Calculated properties

formula, case, method, remark, E_ads (negative for stable adsorption) [eV]
HCl adsorbed on α-quartz SiO2(10-10) with 7.6 vicinal silanols per nm², "non-dissociative adsorption, θ = 0.76 nm⁻²", r²SCAN+rVV10, this method missed its lab check, -0.40